Simulation summary

Formula & Space group & Case & Theory & Remark & Result & measured \\
\hline
2H-aluminium phosphide & - & - & GFN1-xTB (tight binding) & - & volume 22 Å³/atom & - \\
tetragonal LaSnPb$_2$ & P4/mmm, tetragonal & - & DFT (PBE) & - & density of states within about 0.2 eV of the Fermi level 0.676 states/eV per atom; shear modulus (Hill average) 21.61 GPa; Young's modulus (Hill average) 56.60 GPa; elastic constant C11 70.11 GPa; elastic constant C12 40.33 GPa; elastic constant C13 39.56 GPa & - \\
hexagonal WMoN$_2$I$_2$ & P$\bar{6}$m2, hexagonal & at a pressure of 5 GPa & DFT-LDA & - & density of states within about 0.2 eV of the Fermi level 0.357 states/eV per atom & - \\
monoclinic NaLaZn$_2$Cd$_2$P$_4$ & Pm, monoclinic & - & CHGNet 0.3.0 (machine-learned potential) & - & volume 22 Å³/atom & - \\
hexagonal AgRu$_3$Si$_2$ & P6/mmm, hexagonal & - & DFT (PBE) & - & net moment 0.4 μB/atom & - \\
monoclinic Pt$_3$PdGe$_2$Si$_2$ & Pm, monoclinic & biaxial ε$_∥$ = +0.75%, (010) plane & DFT-LDA & - & volume 15 Å³/atom & - \\
Zn4Te2SSe & Amm2 & at 2 GPa & DFT (PBEsol) & - & volume 23 Å³/atom & - \\
orthorhombic HfTiSi$_4$ & Amm2, orthorhombic & uniaxially strained by -0.75% along [100] & PET-OMat-S (machine-learned potential) & - & energy relative to the unstrained cell 0.574 meV/atom; uniaxial stress, positive in tension -1.584 GPa & - \\
cubic TiC (titanium monocarbide) & Fm$\bar{3}$m, cubic & with the lattice vectors of VC & rSCAN & - & density of states within about 0.2 eV of the Fermi level 0.121 states/eV per atom & - \\
elemental silicon-II & - & - & DFT (PBE) & - & density of states within about 0.2 eV of the Fermi level 0.366 states/eV per atom; mean Fermi velocity 12.53 10⁵ m/s & - \\
ordered CdS₀.₂₅Se₀.₂₅Te₀.₅ & Pm & pressurized to 2 GPa & DFT (PBE) & - & longest distance from Cd to its first shell of neighbours 2.822 Å; change in volume -4.313 % & - \\
Pd3Ir & C2/c & - & PET-OMat-S (machine-learned potential) & without LO-TO splitting & top optical phonon 231 cm-1 & - \\
tetragonal LiZnBiS$_4$ & I$\bar{4}$, tetragonal & at a pressure of 0.5 GPa & DFT (PBE) & - & elastic constant C33 39.74 GPa; elastic constant C44 18.90 GPa; Poisson's ratio (Hill average) 0.281; longitudinal speed of sound in a polycrystal 3.088 km/s; transverse speed of sound in a polycrystal 1.705 km/s; elastic Debye temperature 194.5 K & - \\
orthorhombic CuSn$_4$ & Ccce, orthorhombic & - & DFT (PBE) & - & longest distance from Sn to its first shell of neighbours 3.335 Å & - \\
monoclinic Mn$_9$CdZn$_2$O$_{16}$ & C2, monoclinic & - & r2SCAN meta-GGA & - & largest spin moment on one atom 4.420 μB & - \\
tetragonal PbWO$_4$ (lead(II) tungstate) & I4$_1$/amd, tetragonal & - & HSE06@PBE & - & calculated band gap 5.1 eV & PbWO4 (scheelite, I41/a): band gap = 3.9 eV \\
orthorhombic SrYV$_2$O$_6$ & Pmn2$_1$, orthorhombic & - & PBE+U & - & volume 12 Å³/atom & - \\
Al5P2As3 & I-4m2 & - & DFT (PBEsol) & - & volume 22 Å³/atom & - \\
tetragonal ScAlN$_2$ & P4/mmm, tetragonal & biaxial ε$_∥$ = -0.8%, (110) plane & MACE-MPA-0 (machine-learned potential) & - & volume 10 Å³/atom & - \\
monoclinic Ge$_3$Sn$_3$N$_8$ & Pm, monoclinic & - & MACE-MPA-0 (machine-learned potential) & - & lowest optical phonon at the zone centre (negative if imaginary) 58.92 cm⁻¹ & - \\
monoclinic Hf$_3$S$_2$Se$_2$Te$_2$ & C2/m, monoclinic & - & DFT-LDA & doubtful & density of states within about 0.2 eV of the Fermi level 0.162 states/eV per atom & - \\
cubic SiGe$_7$ & P$\bar{4}$3m, cubic & biaxial ε$_∥$ = -2%, (110) plane & DFT (PBE) & doubtful: so small a gap may close between the k-points & calculated band gap 0.0 eV & - \\
cubic KF (potassium fluoride) & Fm$\bar{3}$m, cubic & - & DFT (PBE) & - & bulk modulus 29 GPa & bulk modulus = 30.7 GPa (298 K, compressibility) \\
MnB2 & P6/mmm & - & r2SCAN meta-GGA & not the ground state & net moment 1.0 μB/atom & saturation moment per atom = 0.0833 μB (AlB2 type, bulk magnetic measurements) \\
orthorhombic Na$_9$Ga$_4$ & Cmcm, orthorhombic & biaxial ε$_∥$ = +3%, (001) plane & MACE-MPA-0 (machine-learned potential) & - & energy relative to the unstrained cell 5.540 meV/atom; mean in-plane stress, positive in tension 1.020 GPa & - \\
As2Te3 & - & sheet, +4.8% biaxial strain in its plane & GLLB-SC & - & mean electron mass 0.13 m_e & - \\
trigonal SnGePb$_4$ & P3m1, trigonal & - & LAK & - & density of states within about 0.2 eV of the Fermi level 0.235 states/eV per atom & - \\
NbGe2 & I4/mmm & started as MoSi2 type & DFT (PBE) & - & density of states at the Fermi level 0.312 states/eV per atom; mean Fermi velocity 7.110 10⁵ m/s; energy relative to the Fddd structure 32.23 meV/atom & - \\
orthorhombic PbTiO$_3$ (lead titanium oxide) & Amm2, orthorhombic & biaxial ε$_∥$ = +1.5%, (001) plane & DFT (PBE) & without LO-TO splitting & top optical phonon 578 cm-1 & unstrained PbTiO3 (tetragonal, P4mm): highest zone-centre phonon = 794 cm⁻¹ (single crystal, A1(LO3) mode, Raman) \\
tetragonal Pb$_2$TiNbO$_6$ & P4/mmm, tetragonal & at a pressure of 10 GPa & DFT (PBEsol) & - & lattice constant a 3.923 Å; lattice constant c 7.834 Å; density 8.971 g/cm³; mean distance to the nearest neighbour 2.097 Å; shortest distance from O to its first shell of neighbours 1.936 Å; longest distance from O to its first shell of neighbours 1.981 Å & - \\
hexagonal BN (boron nitride) & P$\bar{6}$m2, hexagonal & biaxial ε$_∥$ = +2%, (0001) plane & DFT-LDA & doubtful & hole mass (harmonic mean over directions) 0.905 m_e & - \\
cubic NaLaTi$_2$O$_6$ (sodium lanthanum titanate) & Fm$\bar{3}$m, cubic & at a pressure of 12 GPa & PET-MAD-S 1.6 (machine-learned potential) & - & volume 11 Å³/atom & - \\